The reaction Ru(tmm)(CO)3 → Ru(tmm)(CO)2* + CO (Ru(tmm)(CO)3 = tricarbonyl(trimethylenemethane)ruthenium) at a full inhibitor layer of aniline (bound by aniline → C6H6N* + H*; 1.7 per nm²) on bare amorphous HfO2 (1.19 nm² cell) was studied in ωB97M-V//r2SCAN+rVV10 (remark: not checked against measurements; an unconfirmed saddle; one patch of a glass that a learned potential made), where its apparent activation energy relative to the separated reactants equals 1.00 eV, its surface reaction barrier starting from the adsorbed state equals 1.83 eV and its shift of the transition-state energy by the inhibitor, inhibited less uninhibited surface, each at its best site equals 0.85 eV.